DFT results

Task: estimate the transition-state theory on ωB97M-V//r²SCAN+rVV10 result for the reaction O-H* + HfCp(NMe2)3 → O-Hf(C5H5)(NMe2)2* + HNMe2 (HfCp(NMe2)3 = (cyclopentadienyl)tris(dimethylamido)hafnium) at a full inhibitor layer of acetic acid (bound by AcOH + OH* → C2H3O2* + H2O; 3.4 per nm²) on amorphous SiO2 surface bearing 4.1 OH groups per nm² (1.45 nm² cell, gas at 10 Pa) (remark: not checked against measurements; an unconfirmed saddle; one patch of a glass that a learned potential made; the slab has a lower form; with estimated vibrations).
Answer: log10 of the net rate per site in s⁻¹, ignoring competing reactions (150 °C) -1.6, log10 of the net rate per site in s⁻¹, ignoring competing reactions (250 °C) -2.3 and log10 of the net rate per site in s⁻¹, ignoring competing reactions (350 °C) -2.7

Q: What does transition-state theory on ωB97M(2)//PBE0-D3(BJ) with Lindemann falloff give for the gas-phase reaction Al(CH2CHCH2)(CH3)2 → AlH(CH3)2 + CH2CCH2 (remark: the same calculation in ωB97M-V missed its lab check on main-group rates; a bond opens before this saddle, over an unknown barrier)?
A: The log10 of an upper bound on the rate constant in s⁻¹ (300 °C, in 100 Pa of N2) is -4.4.

Task: estimate the RPBE result for a substitutional chlorine impurity at the aluminum site in AlPt in P213, No. 198 (remark: not checked against measurements).
Answer: formation energy relative to that of Cl's most stable site (extreme Pt-rich limit, where a native defect costs no energy) 0.00 eV, formation energy relative to that of Cl's most stable site (extreme Al-rich limit, where a native defect costs no energy) 2.74 eV and formation energy relative to that of Cl's most stable site (chemical potentials midway between their two extremes) 0.97 eV

Q: What does ωB97M-V/SMD//B3LYP-D4 give for the aqueous cleavage of the Si-H bond of SiH-H on an edge of a ten-atom cage cut from silicon and capped with H, as on a (100) face (a cluster model of silicon) by F⁻ (3 further explicit waters, etchant at 1 mol/L, associative path) (remark: this method missed its lab check)?
A: The Gibbs energy barrier at 25 °C (largest rise from the reactants or any minimum reached first) is 118.3 kJ/mol, the log10 of the Eyring rate per bond in s⁻¹ (25 °C, 1 mol/L of etchant) is -7.9 and the log10 of the second-order Eyring rate constant per bond in L mol⁻¹ s⁻¹ (25 °C, dilute limit) is -7.9.

Task: estimate the r²SCAN+rVV10 result for the reaction Ga* + THF(g) → Ga(THF)* at a top Ga atom (originally bonded to 3 F and 2 O) on fluorinated β-Ga2O3(010), with 11.6 F per nm² (1.37 nm² cell) (remark: not checked against measurements; the surface is metastable, as it has a lower form).
Answer: reaction energy of the ligand's uptake -1.88 eV

Task: estimate the harmonic transition-state theory on rev-vdW-DF2 result for the reaction Al(CH2CHCH2)(C2H5)2* → Al(CH2CHCH2)(C2H5)* + C2H5* on Al/Co-terminated CoAl(110) (remark: this method missed its lab check on barriers; close to its periodic image, so may depend on the cell's size; the barrier may be far too high, as the path may not begin at the reactant's lowest pose; the path may not begin at the reactant's pose).
Answer: log10 of the backward rate constant in s⁻¹ (300 °C, per site at unit coverages) 5.8 and log10 of the reaction probability per collision from the gas (300 °C) 0.0

Q: What does r²SCAN give for an O atom (bonded to 2 In, 1 Ga and 1 Zn; 3.39 Å from the defect) at interstitial H (charge -1; as a hydroxyl; nearest metals Zn at 2.6 Å, Ga at 2.7 Å, In at 2.7 Å, Zn at 2.8 Å and Ga at 2.8 Å) in a-InGaZnO4 (remark: such values missed their lab check; a learned potential made the glass; metals trap two of the electrons, and in HSE06 such forms are almost never as stable as charge +1)?
A: The quadrupole coupling C_Q of ¹⁷O is -2.71 MHz and the field-gradient asymmetry η is 0.44.

Task: estimate the RPBE//r²SCAN+rVV10 result for the reaction La* + Hhfac(g) → La(hfac)* + H* (on O) at a top La atom (originally bonded to 6 O) on bare (0001) surface of hexagonal La2O3 (1.20 nm² cell) (remark: not checked against measurements).
Answer: reaction energy of the ligand's uptake -0.55 eV

Task: estimate the r²SCAN+rVV10 result for Si:Hf0.5Zr0.5O2 in the antipolar Pbca phase, 6.25 cation% Si (clamped to the polar phase's (001) plane at -2% biaxial strain, in its own lowest orientation, one quasi-random Hf15Zr15Si2O64 cell) (remark: not checked against measurements).
Answer: calculated band gap (counting any defect levels) 4.17 eV

Q: What does RPBE//rev-vdW-DF2 give for adsorbed CH3NC(CH3)NCH on Ru(10-11) (remark: the same calculation in rev-vdW-DF2 missed its lab check)?
A: The formation energy (against CH4(g), NH3(g) and H2(g)) is 4.68 eV.

Q: What does r²SCAN give for vacancy-compensated Yb-doped Hf0.5Zr0.5O2 (monoclinic, P21/c) with 12.5% Yb on cation sites and 3.12% vacancies on O sites (stress-free, one quasi-random Hf14Zr14Yb4O62 cell) (remark: not checked against measurements)?
A: The mean optical permittivity is 4.53.

Q: What does DD-r²SCAN give for a substitutional tellurium impurity at the oxygen site in baddeleyite-type HfO2 (on the O site with 4 Hf neighbours at a mean 2.20 Å, net spin 0 μB at charge +6 and 1 μB at charge +5) (remark: it has rearranged away from the named sites; one charge is never the lowest (negative U); an unsure charge correction; the host also self-traps holes; such values missed their lab check)?
A: The vertical photoionization energy (hole release from charge +6) is 3.97 eV.

Task: estimate the LDA result for polar orthorhombic (Pca21) Hf0.5Zr0.5O2 with Ca on 3.12% of the cation sites and compensating vacancies on 1.56% of the O sites (stress-free, one quasi-random Zr16Hf15CaO63 cell, lowest unconstrained path found for polarization reversal in 32 formula units) (remark: not checked against measurements).
Answer: switching barrier 35.8 meV per formula unit

Task: estimate the HISS result for N-decorated O vacancy near the interface of amorphous SiO2 on amorphous InGaZnO4 (0.8 Å into the amorphous InGaZnO4 from interface 1) (remark: one site in one model; the passivant doesn't stay bonded at the defect; includes a wider rearrangement of the stack; an unsure charge correction; its depth differs with its charge; the same calculation in HSE06 missed its lab check).
Answer: transition level above valence band of amorphous InGaZnO4 (+4/+3) 2.44 eV

Task: estimate the RPBE on rescaled r²SCAN geometries result for a free-standing 2.9 nm thick (100) film of CuAl2 in I4/mcm (29 atomic layers, both faces Al-terminated and cut 1.09 Å above the next Al layer, 300 K, current along [010]) (remark: not checked against measurements).
Answer: ballistic conductance per width (Fermi level shifted by -0.2 eV) 28.4 G₀/nm, ballistic conductance per width (Fermi level shifted by -0.1 eV) 29.1 G₀/nm, ballistic conductance per width (Fermi level shifted by +0.1 eV) 27.5 G₀/nm and ballistic conductance per width (Fermi level shifted by +0.2 eV) 28.2 G₀/nm

Q: What does r²SCAN on r²SCAN+rVV10 geometries give for an O atom (bonded to H and C, and to W of the surface; donating an H bond to O) of intact adsorbed hexafluoroacetylacetone (enol) on pristine W(110) (coverage 0.88 per nm²)?
A: The Bader charge of O (ground state) is -1.21 e, the Bader charge of O (with the core hole, counting its charge) is -0.79 e and the adsorbate's gain of Bader electrons with the core hole (which overstates the charge transfer) is 0.63.

Task: estimate the B3LYP-D4/C-PCM result for the third transition state in the aqueous cleavage of the Ge-Ge bond of Ge(GeH3)2F-GeH3 (a cluster model of germanium) by F⁻ (3 further explicit waters, etchant at 1 mol/L, associative path; at this point: H transfer).
Answer: Ge-Ge distance (bond to the leaving group) 4.205 Å and magnitude of the imaginary frequency 767 cm-1

Q: What does LAK on r²SCAN geometries give for an O atom (neighbours Zn at 2.02 Å (which has 5 O), In at 2.15 Å (6 O), In at 2.22 Å (6 O), In at 2.22 Å (6 O); 2.43 Å from the defect) at interstitial H (charge 0; as H on metal; nearest metals Zn at 1.7 Å, In at 2.7 Å, In at 2.9 Å, Zn at 2.9 Å and In at 3.5 Å) in amorphous multicomponent oxide with In, Ga and Zn cations in a mole ratio of 5:1:3 (remark: a learned potential made the glass; the structure isn't a minimum in HSE06; this form is never the stable one in HSE06)?
A: The isotropic ¹⁷O hyperfine coupling is -48.7 MHz, the principal ¹⁷O hyperfine value (smallest in size) is -30.2 MHz, the principal ¹⁷O hyperfine value (middle in size) is -30.6 MHz and the principal ¹⁷O hyperfine value (largest in size) is -85.3 MHz.

Task: estimate the r²SCAN+rVV10 result for a free-standing (100) film of 6 cation layers cut from polar orthorhombic (Pca21) Hf0.5Zr0.5O2 (polar axis c, Hf and Zr in alternate planes, at +3% biaxial strain, bare) (remark: not checked against measurements; it may have no barrier to the lower form; only metastable; the k-mesh can miss a band edge).
Answer: ionisation energy (polarization's positive face) 7.47 eV, ionisation energy (polarization's negative face) 6.99 eV, electron affinity (polarization's positive face) 3.94 eV, electron affinity (polarization's negative face) 3.45 eV and calculated band gap (counting any surface states) 3.54 eV

Task: estimate the rev-vdW-DF2 result for NO* on Al/Ni-terminated NiAl(110) (remark: this method missed its lab check).
Answer: adsorption energy (negative if bound) -2.03 eV and formation energy (against NH3(g), H2O(g) and H2(g)) 2.18 eV

Task: estimate the HSE06 on r²SCAN geometries result for an O atom (bonded to 1 In, 1 Ga and 2 Zn; 3.52 Å from the defect) at interstitial H (charge +1; as a hydroxyl; nearest metals Zn at 2.3 Å, Zn at 2.5 Å, Zn at 2.5 Å, In at 2.6 Å and In at 2.7 Å) in amorphous multicomponent oxide with In, Ga and Zn cations in a mole ratio of 3:1:2 (remark: such values missed their lab check; a learned potential made the glass; the sign means little, as η is near 1).
Answer: quadrupole coupling C_Q of ¹⁷O -2.76 MHz

Task: estimate the PBEsol ΔSCF on HSE06 geometries result for an O atom (bonded to 3 Si at 1.75 to 1.83 Å; 4.5 Å from the defect's centre; 3.3 Å into the amorphous SiO2 from the interface at the Si face (0001) of 4H-SiC) at an O vacancy (charge +2; 5.4 Å into the amorphous SiO2 from the interface at the Si face (0001) of 4H-SiC) in a stack of nitrided SiO2 on the polar faces of 4H-SiC (remark: atoms' shifts narrowly missed their lab check; one small model of the interface; atoms move off their sites).
Answer: core-level O 1s binding-energy shift (relative to the same atom without the defect) 2.76 eV, initial-state part of the O 1s shift (relative to the same atom without the defect) 3.21 eV and final-state (screening) part of the O 1s shift (relative to the same atom without the defect) -0.45 eV

Task: estimate the LAK on r²SCAN geometries result for an O atom (bonded to 4 Zn; 2.91 Å from the defect) at an O vacancy holding one H (charge -1; as H on metal; the missing O was bonded to 2 In and 2 Zn; nearest metals In at 1.6 Å, In at 1.9 Å, In at 2.5 Å, Zn at 2.5 Å and Zn at 2.8 Å) in amorphous multicomponent oxide with In, Ga and Zn cations in a mole ratio of 5:1:6 (remark: such values missed their lab check; a learned potential made the glass; it may ionize in a larger cell; metals trap two of the electrons, and in HSE06 such forms are almost never as stable as charge +1; includes a lasting rearrangement of the glass).
Answer: quadrupole coupling C_Q of ¹⁷O -1.22 MHz

Task: estimate the r²SCAN-D4//ωB97X-D3(BJ) result for the gas-phase dissociative ionization e⁻ + GaMe(NHtBu) → GaMe + NHtBu⁺ (rearranged) + 2 e⁻ (remark: not checked against measurements).
Answer: thermochemical threshold energy at 0 K 6.95 eV

Q: What does r²SCAN give for O at the Σ9 (221)[1-10] symmetric tilt grain boundary in bcc Mo (most stable site, one solute atom per 0.89 nm²)?
A: The shortest O-Mo distance from the solute is 2.04 Å, the Bader charge of the O solute is -1.23 e and the Voronoi volume of the O solute is 11.8 Å³.

Task: estimate the r²SCAN result for In-Ga-O in the amorphous phase, cation composition In:Ga = 3:1 (remark: a learned potential made the glass).
Answer: electronic dielectric constant 4.28 and density 6.51 g/cm³

Task: estimate the rev-vdW-DF2 result for SiHCl* dissociation to SiCl* + H* at the (111) surface of copper.
Answer: Si-H distance in the transition state (breaking bond) 1.96 Å, magnitude of the transition state's imaginary frequency (rigid slab) 444 cm-1, net Bader charge on the adsorbate in the transition state 0.04 e and zero-point correction to the forward barrier -0.08 eV

Q: What does ωB97M-V//r²SCAN+rVV10 give for AlEt3 adsorbed on fluorinated α-Al2O3(0001), with 15.3 bridging F per nm² (coverage 0.73 per nm², intact) (remark: not checked against measurements; counts from the monomer, though the vapour can be largely dimers)?
A: The adsorption energy (negative if bound) is -0.63 eV.

Task: estimate the HSE06-D3(BJ)//r²SCAN+rVV10 with a CCSD(T) cluster correction result for the etch step (*Si)(*SiH)2SiH + NH3(g) → (*SiH)2SiH(NH2) + *SiH (NH3 breaking the Si-Si back bond) on Si(110) with a monolayer of H (one on each outermost Si atom) (1.25 nm² cell) (remark: r2SCAN+rVV10 missed its lab check on barriers).
Answer: activation barrier (from the adsorbed state) 1.35 eV, transition-state energy (relative to the separated reactants) 1.22 eV, reverse barrier 0.97 eV and overall barrier (largest rise from any state to a later one) 1.35 eV

Q: What does r²SCAN+rVV10 give for lone In atom on a substrate-free pristine 1H-MoTe2 single layer (at the transition state for passing through)?
A: The deformation energy of the sheet is 4.01 eV.

Task: estimate the rev-vdW-DF2//r²SCAN+rVV10 result for the reaction Zn* + 2 F* + SiI4(g) → Zn vacancy + ZnFI(g) + SiFI3(g) at a top Zn atom (originally bonded to 5 F) on ZnF2(110) (1.65 nm² cell) (remark: r2SCAN+rVV10 missed its lab check on which materials etch).
Answer: overall reaction energy per atom removed 1.72 eV

Q: What does r²SCAN+rVV10 give for the polar Pca2₁ phase of ZrO2 with 3.12 cat.% Ca and compensating vacancies on 1.56% of O sites ((001) film at -2% biaxial strain, one quasi-random Zr31CaO63 cell)?
A: The effective coordination number of Ca is 5.9, the mean bond length of Ca is 2.279 Å, the effective coordination number of Zr is 6.7, the mean bond length of Zr is 2.128 Å, the effective coordination number of O is 3.4 and the mean bond length of O is 2.128 Å.